Computed values

r2SCAN+rVV10 predicts that a NaAgIn2Se4(111) slab [P2/m] has a γ_surf of 0.42 J/m^2.

r2SCAN+U gives Cu6In5AlO12 [P-31m] an elastic shear modulus of 44 GPa and a modulus of elasticity in tension of 119 GPa.

PBEsol, with the gap widened to HSE06's predicts that YAgS2 [P3m1] (carriers: holes) has an electronic part of the relative permittivity after widening the bandgap to that of HSE06 of 6.0 and a total (electronic + ionic) dielectric constant with the gap shifted to that of HSE06 of 15.2.

r²SCAN gives a RuBe3(110) slab [Pnma] a γ_surf of 2.76 J/m^2.